Calculated properties

At the LDA level, substitutional In on the Si site (next to 4 Mo, 5 Si and 1 Ta) in TaWMo₂Si₈ (Pmmm, #47) (with 6.25% indium) shows a density of states within about 0.4 eV of the Fermi level of 0.262 states/eV per atom.
According to LDA, a neutral Ge vacancy defect (site 1 of 2) in ordered Ge₂.₅Si₀.₅N₄ (I4̄, #82) (supercell of 28 atoms) has a calculated widest gap near the Fermi level of 1.321 eV and a calculated gap between filled and empty levels of 0.000 eV.